First-principles data

We ran HSE on PdAl (space group P213) and found that its calculated VBM–CBM gap is 0.00 eV.

When Ti4N5 (space group I4/m) is calculated with r²SCAN, the ΔHf is -1.73 eV atom⁻¹.